{"compound": "CsRb₂KBr₄ (cesium rubidium potassium bromide)", "space_group": "#10", "method": "r2SCAN+rVV10", "formation energy [eV per atom]": -1.98}
{"compound": "F₇Mn₆O₅", "space_group": "#1", "method": "r2SCAN+U", "formation energy [eV per atom]": -2.43}